DFT results

Q: What does r2SCAN+rVV10 give for the etch step PF3(g) → F (on 1 In) + PF2 (on 1 As) (PF3 breaking its P-F bond) on pristine InAs(110) (simulation box with 1.57 nm² in-plane area) (remark: not checked against measurements)?
A: The adsorption energy of the pre-reaction complex (negative if exothermic) is -0.44 eV and the energy change on forming the product from the separated reactants is 0.04 eV.

Task: estimate the r2SCAN+rVV10 result for Re on Mo's site in free-standing monolayer MoSSe (Janus 2H) (remark: the carrier is lower when delocalised; such values missed their lab check).
Answer: (0/-1) defect level above the top of the valence band 1.95 eV, (0/-1) defect level below the bottom of the conduction band -0.28 eV and (0/-1) transition level referenced to vacuum -3.93 eV

Q: What does rev-vdW-DF2//r2SCAN+rVV10 give for the reaction 1/2 Br2(g) → Br(surface) on initially bare Nb(110), after adsorbing 1.1 Br per nm² (0.92 nm² cell) (remark: r2SCAN+rVV10 missed its lab check)?
A: The coverage-averaged reaction energy, 0 → this coverage is -3.19 eV.

Q: What does r²SCAN give for the (Nᵢ + S_C) complex in 4H-silicon carbide (4H polytype, charge -1, Cs symmetry, local vibrational mode: the only one)?
A: The wave number within the harmonic approximation is 1033 cm-1 and the localised-mode wavenumber in the harmonic approximation for ¹⁵N rather than ¹⁴N on the defect's N site is 1015 cm-1.